1. SrIr₂Ge₂ in No. 139: r²SCAN with the RPA's correction mean energy of a vacancy set including the random-phase approximation correction 1.91 eV
2. CaAu2Si in Cmcm: r²SCAN with the RPA's correction mean energy of a vacancy set including the random-phase approximation correction 1.00 eV
3. CaPd₅ in No. 191: r²SCAN with the RPA's correction mean energy of a vacancy set including the random-phase approximation correction 1.55 eV
4. half-Heusler MnPtSb: r²SCAN with the RPA's correction mean energy of a vacancy set including the random-phase approximation correction 1.82 eV
5. YNiSi₃ in No. 65: r²SCAN with the RPA's correction mean energy of a vacancy set including the random-phase approximation correction 2.19 eV
6. Er₃NiAl₃Ge₂ in No. 189: r²SCAN with the RPA's correction mean energy of a vacancy set including the random-phase approximation correction 1.46 eV
7. D022 NbPd3 in I4/mmm: r²SCAN with the RPA's correction mean energy of a vacancy set including the random-phase approximation correction 2.00 eV
8. YCo₂Si₂ in No. 139: r²SCAN with the RPA's correction mean energy of a vacancy set including the random-phase approximation correction 2.38 eV
9. CsCl-type lithium auride in No. 221: r²SCAN with the RPA's correction mean energy of a vacancy set including the random-phase approximation correction 0.88 eV
10. A15 Mo3Al in Pm-3n: r²SCAN with the RPA's correction mean energy of a vacancy set including the random-phase approximation correction 3.36 eV
11. beta-zirconium monosilicide: r²SCAN with the RPA's correction mean energy of a vacancy set including the random-phase approximation correction 2.39 eV
12. Ni5GaAl2 in Cmmm: r²SCAN with the RPA's correction mean energy of a vacancy set including the random-phase approximation correction 1.13 eV
13. Pt2CuAl in P4/mmm: r²SCAN with the RPA's correction mean energy of a vacancy set including the random-phase approximation correction 1.44 eV
14. FeCo₅ in No. 65: r²SCAN with the RPA's correction mean energy of a vacancy set including the random-phase approximation correction 1.99 eV
15. ordered W₀.₅Mo₀.₅ in No. 227: r²SCAN with the RPA's correction mean energy of a vacancy set including the random-phase approximation correction 3.64 eV
16. PdCu7 in Fm-3m: r²SCAN with the RPA's correction mean energy of a vacancy set including the random-phase approximation correction 1.30 eV
17. Pt₃Al in No. 221: r²SCAN with the RPA's correction mean energy of a vacancy set including the random-phase approximation correction 1.66 eV
18. ordered TiGe₀.₅Si₀.₅ in No. 11: r²SCAN with the RPA's correction mean energy of a vacancy set including the random-phase approximation correction 1.87 eV
19. nickel disilicide in No. 225: r²SCAN with the RPA's correction mean energy of a vacancy set including the random-phase approximation correction 0.65 eV
20. Fe₃Co₅ in No. 65: r²SCAN with the RPA's correction mean energy of a vacancy set including the random-phase approximation correction 1.42 eV
21. Y₂Rh₂Al in No. 71: r²SCAN with the RPA's correction mean energy of a vacancy set including the random-phase approximation correction 1.89 eV
22. ScCoSi in P4/nmm: r²SCAN with the RPA's correction mean energy of a vacancy set including the random-phase approximation correction 2.40 eV
23. V₆OsSi in No. 200: r²SCAN with the RPA's correction mean energy of a vacancy set including the random-phase approximation correction 2.83 eV
24. B2 FeCo in No. 221: r²SCAN with the RPA's correction mean energy of a vacancy set including the random-phase approximation correction 1.74 eV